1. freestanding (001)-oriented antipolar Pbca ZrO$_2$ thin film with a thickness of 6 cation layers, indices for (a, b, c) = (10.1, 5.3, 5.1) Å, 5 H$_2$O(ads) per 53 Å² on each side: r²SCAN on r²SCAN+rVV10 geometries (remark: not checked against measurements) energy above the monoclinic bulk (space group P21/c), with H$_2$O referenced to the free molecule at 0 K -67.7 meV per cation, energy of the parent bulk crystal relative to the bulk monoclinic (P21/c) phase 39.8 meV per cation
2. substitutional Ta at a top-layer Si site of the Si-terminated NbSi$_2$(10$\bar{1}$2) surface: RPBE on rescaled rev-vdW-DF2 geometries (remark: the same calculation in rev-vdW-DF2 missed its lab check on pure metals) substitutional formation energy E$_{form}$ (Ta supplied by solid tantalum, Si removed to solid silicon) 2.12 eV, E$_{seg}$ (vs. equivalent site 4.1 Å deep, negative when this site is preferred) 0.35 eV
3. gaseous Sn(OAc)2, name: bis(acetato)tin: ωB97X-D3(BJ) distance from the Sn centre to the nearest ligand O atom 2.168 Å, longest Sn–O distance from the central atom to a ligand 2.328 Å, smallest O–Sn–O bond angle 58 deg, largest ∠O–Sn–O 125 deg
4. hole-induced peroxide defect in amorphous In$_2$O$_3$ (self-trapped holes, net charge +2), in a few-Å radius around an O site at the VB edge, original nearest neighbors In 2.05 Å, In 2.07 Å, In 2.08 Å: HSE06 (relaxed in HSE06) (remark: a learned potential made the glass; not checked against measurements, and a related check on crystals missed; one site in one model; includes a lasting rearrangement of the glass) effective two-electron correlation energy (U_eff) -0.53 eV